| crystal | space group | system | measured | theory | result |
|---|---|---|---|---|---|
| ZrB$_{2}$ | - | thin (11-20)-oriented layer, ca. 8 Å thick | - | PBEsol | lattice parameter a 3.505 Å; unit-cell edge length b 5.466 Å; average nearest-neighbour interatomic distance 2.002 Å; thickness between the outermost atoms 6.441 Å |
| CrTi$_{2}$CN$_{2}$ | P-3m1 | - | - | PBEsol | lattice parameter a 2.989 Å; c 7.139 Å |
| CdHgSe2 | P3m1 | Au substituting for Cd, 1 in 9 | - | PBEsol | lattice parameter a 4.311 Å; c 7.073 Å; average distance from the dopant site to its 4 nearest neighbors 2.558 Å; relative variation of the volume per atom -0.762 % |
| famatinite Cu$_{3}$SbS$_{4}$ | I-42m | tungsten substituting for antimony, 1 of 4 replaced | - | PBEsol | lattice parameter a 5.337 Å; c 10.57 Å; average distance from the dopant site to its 4 nearest neighbors 2.246 Å; relative variation of the volume per atom -1.373 % |
| Sn2GeSi | Pmm2 | As substituting for Sn (next to 2 Ge and 2 Sn), 25% As | - | PBEsol | lattice parameter a 4.193 Å; unit-cell edge length b 4.242 Å; c 5.997 Å; average distance from the dopant site to its 4 nearest neighbors 2.605 Å; relative variation of the volume per atom -3.304 % |
| melonite (NiTe$_{2}$) | - | - | a = 3.869, c = 5.308 Å (melonite, cadmium iodide type), density = 7.575 g/cm³ (hexagonal, 300 K) | PBE | lattice parameter a 3.886 Å; c 5.332 Å; mass per unit volume 7.475 g/cm3; average nearest-neighbour interatomic distance 2.598 Å; smallest interatomic separation 2.598 Å |
| antifluorite PtK$_{2}$Cl$_{6}$ | Fm-3m | rubidium substituting for potassium, 1 of 8 replaced | - | PBEsol | lattice parameter a 9.733 Å; average distance from the dopant site to its 12 nearest neighbors 3.468 Å; relative variation of the volume per atom 0.677 % |
| Ga2CS | Cm | Cd substituting for Ga (3-fold site), under +3.6% of biaxial strain in the (10-10) plane (on the ordered crystal's own axes), 1 in 16 | - | PBEsol | lattice parameter a 5.994 Å; unit-cell edge length b 3.625 Å; c 6.355 Å; average distance from the dopant site to its 3 nearest neighbors 2.250 Å; relative variation of the volume per atom 0.421 % |